Calculated properties

[DFT (PBE)] Ta2NbN3 (Pmc21), neutral Nb-on-Ta antisite (3-fold site), 24-atom cell: DOS within ~0.4 eV of EF = 0.128 states/eV per atom
[DFT (PBEsol)] Hf4Co7Ge6 (Im-3m), neutral point defect V_Co (4-fold site), 34-atom cell: DOS within ~0.4 eV of EF = 0.533 states/eV per atom
[RPBE] SrIrO3 (Cmcm), neutral O vacancy (4-fold site), 30-atom cell: DOS within ~0.4 eV of EF = 0.508 states/eV per atom
[vdW-DF-C09] HfZrN2 (P-3m1), neutral point defect V_Hf, 32-atom cell: DOS within ~0.4 eV of EF = 0.268 states/eV per atom
[PBE+D3(BJ)] TaNbSSe3 (P3m1), neutral point defect S_Ta (next to 6 Se), 36-atom cell: DOS within ~0.4 eV of EF = 0.609 states/eV per atom
[DFT (PBE)] Zr2AlC MAX phase (P63/mmc): DOS within ~0.4 eV of EF = 0.400 states/eV per atom
[r2SCAN+D3(BJ)-ATM] YPtGa3 (I-4m2), neutral point defect V_Pt, 25-atom cell: DOS within ~0.4 eV of EF = 0.363 states/eV per atom
[DFT (r2SCAN)] MgCu2 (Fd-3m): DOS within ~0.4 eV of EF = 0.398 states/eV per atom
[DFT (PBE)] Al3V2As3 (R32): DOS within ~0.4 eV of EF = 0.613 states/eV per atom, spin polarization near EF = -11.57 %, maximum atom-resolved spin moment = 1.064 μB
[LAK] Pt4GeSi3 (Pmn21), neutral Pt vacancy (site 3 of 3), 32-atom cell: DOS within ~0.4 eV of EF = 0.238 states/eV per atom
[AM05] Ti4C3 (C2/m), point defect Pb_Ti (site 1 of 2), under +3% of biaxial strain in the (10-10) plane, 25% Pb: DOS within ~0.4 eV of EF = 0.556 states/eV per atom
[r2SCAN+rVV10] Zn2La (Fd-3m): DOS within ~0.4 eV of EF = 0.500 states/eV per atom
[DFT (r2SCAN)] ZrVSi4 (F222): DOS within ~0.4 eV of EF = 0.308 states/eV per atom
[DFT (PBE)] W3MoSi8 (C2/m): DOS within ~0.4 eV of EF = 0.135 states/eV per atom
[DFT (PBEsol)] Hf2CN (P-1): DOS within ~0.4 eV of EF = 0.224 states/eV per atom
[DFT-LDA] yuanjiangite (AuSn), point defect Pd_Au, 12.5% Pd (remark: doubtful): DOS within ~0.4 eV of EF = 0.348 states/eV per atom
[DFT-LDA] MgSc4CdAl2 (R-3m), Ag substituting for Mg, 1 in 4: DOS within ~0.4 eV of EF = 0.731 states/eV per atom
[vdW-DF2] GeFe2O4 (I41/amd), Sb substituting for Ge, 1 in 4: DOS within ~0.4 eV of EF = 0.492 states/eV per atom, spin polarization near EF = -85.84 %, total magnetic moment per cell = 31.63 μB, maximum atom-resolved spin moment = 3.517 μB
[DFT (PBEsol)] NbWS4, sheet: DOS within ~0.4 eV of EF = 0.434 states/eV per atom
[DFT (r2SCAN)] NbSi4C5 (Cm), point defect N_C (next to 4 Si), 1 in 25: DOS within ~0.4 eV of EF = 0.203 states/eV per atom
[DFT (r2SCAN)] Sn2Si4C5Ge (P3m1), point defect Bi_Si (site 4 of 4), 6.25% Bi: DOS within ~0.4 eV of EF = 0.089 states/eV per atom
[DFT (r2SCAN)] Zr6CN5 (P2/m): DOS within ~0.4 eV of EF = 0.290 states/eV per atom
[DFT (PBEsol)] TiTaCN (R3m), point defect P_N, 14.3% P: DOS within ~0.4 eV of EF = 0.337 states/eV per atom
[DFT (PBE)] Ge3C (P3m1), point defect Sb_Ge (next to 4 Ge), 1 in 27: DOS within ~0.4 eV of EF = 0.226 states/eV per atom
[DFT (PBE)] NbTa3Si4 (Pmm2): DOS within ~0.4 eV of EF = 0.415 states/eV per atom
[DFT-LDA] BaMg4Si3 (P4/mmm): DOS within ~0.4 eV of EF = 0.191 states/eV per atom
[PBE+D3(BJ)] TaWS2Se2 (P3m1), Sb substituting for Ta, 1 in 4: DOS within ~0.4 eV of EF = 0.240 states/eV per atom
[optB88-vdW] TiAu4 (I4/m), point defect Ta_Ti, 25% Ta (remark: doubtful): DOS within ~0.4 eV of EF = 0.554 states/eV per atom
[DFT (PBEsol)] CuRh2Se4 (I41/amd): DOS within ~0.4 eV of EF = 0.442 states/eV per atom
[DFT (r2SCAN)] TiTa2NbO8 (C2/m): DOS within ~0.4 eV of EF = 0.507 states/eV per atom
[DFT-LDA] TaVC2 (R-3m), point defect Pb_Ta, 1 in 7: DOS within ~0.4 eV of EF = 0.409 states/eV per atom
[DFT (r2SCAN)] SrZn2Sb2 (P-3m1), point defect Se_Sb, 1 in 12: DOS within ~0.4 eV of EF = 0.117 states/eV per atom